Simulation summary

ordered Mg0.1Zn0.1Cd0.8Se in Pm
functional: TPSS
E_f: -0.67 eV per atom

titanium oxybromide in Pmmn
functional: vdW-DF-cx
remark: doubtful: it includes the strain energy of another functional's geometry
E_f: -2.49 eV per atom

Cs2GeCS in P-6m2
functional: DFT-PBE
remark: doubtful: it includes the strain energy of another functional's geometry
E_f: 0.38 eV per atom

NbTaTi2O8 in C2/m
functional: DFT-PBEsol
E_f: -2.94 eV per atom

SnGeSi2O8 in Pm
functional: PBEsol+D3(BJ)
E_f: -2.16 eV per atom

Sr2HfRuO6 in I4/m
functional: SevenNet-0 (machine-learned potential)
E_f: -2.60 eV per atom

IrPt3Si4 in Pm
functional: DFT-r2SCAN
E_f: -0.74 eV per atom

1T-nickel ditelluride
functional: DFT-PBEsol
E_f: -0.27 eV per atom
lab value: formation enthalpy -21 kcal/mol (298 K)

MoSSe in P3m1, isolated sheet, 1L
functional: rev-vdW-DF2
remark: doubtful: it includes the strain energy of another functional's geometry
E_f: -0.78 eV per atom

ordered Sn0.5Ge0.5S0.25Se0.75 in Pm, isolated sheet, 1L
functional: PET-MAD-S 1.6 (machine-learned potential)
remark: doubtful: it includes the strain energy of another functional's geometry
E_f: -0.28 eV per atom

hafnium ditelluride in P6_3mc, isolated sheet, 1L
functional: PET-OMat-S (machine-learned potential)
remark: doubtful: it includes the strain energy of another functional's geometry
E_f: -0.82 eV per atom

TiVWN3 in Amm2
functional: PET-MAD-S 1.6 (machine-learned potential)
E_f: -1.22 eV per atom